We ran r2SCAN+rVV10 on the reaction Si3H8(g) → SiH(SiH3)2* + H* (dissociative adsorption; SiH(SiH3)2 goes to the Ge rest atom and H to the Ge adatom) at an adatom and the nearest rest atom (bare Ge and bare Ge) on clean germanium (111) surface with a 2×2 array of adatoms (1.66 nm² cell) and found that its R(Si-Ge) in the transition-state geometry, new bond is 2.63 Å, its R(H-Ge) in the transition-state geometry, new bond is 1.90 Å, its TS bond length of the Si–H bond that is cleaved is 1.65 Å and its lower bound on ν<sub>imag</sub> at the transition state is 93 cm-1.